DFT results

Within r²SCAN+rVV10, Hf2ZrCo3Zn3In3 (Imm2) is found to have an alloy formation enthalpy from the F-43m parent compounds ZrCoZnIn and HfCoZnIn of -0.330 meV/atom.